Simulation summary

r2SCAN gives MoInO4F [C2/m, #12] (uniaxial ε_[001] = +3%, ε_⊥ = 0) a lowest ω_opt(Γ) (< 0 if imaginary) of 27.19 cm⁻¹, a mean high-frequency relative permittivity of 2.861 and a static refractive index n(0) averaged over directions of 1.692.
HSE06 gives AgCuInGaTe4 [I-4] an E_form of -0.42 eV atom⁻¹.
WC predicts that PtHfGe2 [P4/nmm, #129] has a cell volume per atom of 16.9 Å^3/atom.
HSE06 predicts that Al2CdSe4 [Cccm, #66] has an E_form of -0.79 eV atom⁻¹.
mBJ gives NaSrCdBi [F-43m] (remark: doubtful: the gap is so narrow that the bands may be inverted) a directional harmonic mean hole mass ⟨1/m_h*⟩⁻¹ of 0.141 m_e.
HSE06 gives V3Zr3C2N4 [P3m1, #156] a cell volume per atom of 10.3 Å^3/atom.
RS-DDH gives Ti2Mg2SrO7 [Imm2, #44] (-1% uniaxial strain parallel to [100]) a calculated direct gap E_g,dir of 5.133 eV.
r2SCAN gives NiRhLu2 [P4/mmm, #123] a mean carrier speed at the Fermi energy of 5.806 10⁵ m/s, a modulus of rigidity (Hill average) of 48.44 GPa, a Young's modulus E in the Hill approximation of 127.6 GPa, a single-crystal elastic constant C11 of 181.0 GPa, a single-crystal elastic constant C12 of 79.82 GPa and a single-crystal elastic constant C13 of 87.09 GPa.